DFT results

According to r²SCAN, K2AlInTe4 (I-42m) (remark: doubtful: it includes the strain energy of another functional's geometry) has an energy of mixing from KAlTe2 and KInTe2 in the I4/mcm structure of 2.860 meV/atom.